formula, symmetry, case, functional, ε⊥ (normal to the (0001) plane) [%]
In5PAs2Sb2, #160, +2% biaxial strain in the (0001) plane, DFT (PBE), -1.133
La2NP, #166, -3% biaxial strain in the (0001) plane, DFT (PBE), 2.354
Hf4Al2CN, #164, -1.6% biaxial strain in the (0001) plane, DFT (PBE), 1.264
Ge3Si3N8, #146, +2.25% biaxial strain in the (0001) plane, DFT (PBE), -0.972
PbSiP2, #160, +0.8% biaxial strain in the (0001) plane, PBE+D3(BJ), -0.250
1T-HfSe2, P-3m1, +0.8% biaxial strain in the (0001) plane, PBE+D3(BJ), -0.312
In2SeS, #160, +0.75% biaxial strain in the (0001) plane, PBE+D3(BJ), -0.624
MnCoSn2O6, #146, -3.6% biaxial strain in the (0001) plane, DFT (PBEsol), 4.093
SnHf3O8, #156, +1.6% biaxial strain in the (0001) plane, DFT-LDA, -2.232
TaWS2Se2, #156, -1.2% biaxial strain in the (0001) plane, r²SCAN+D3(BJ), 0.391
TiReS3Se, P3m1, -2% biaxial strain in the (0001) plane, PBE+D3(BJ), 0.568
PtVSi, #194, +1.5% biaxial strain in the (0001) plane, DFT (PBEsol), -1.370
PtCuSn2, #164, +1.6% biaxial strain in the (0001) plane, DFT (PBEsol), -1.205
TiMoTe4, #187, +2.4% biaxial strain in the (0001) plane, rVV10, -1.548
SnSi3C2Ge2, #156, +1% biaxial strain in the (0001) plane, DFT-LDA, -0.350
yttrium monoaluminate, #148, +1% biaxial strain in the (0001) plane, DFT (PBEsol), -0.738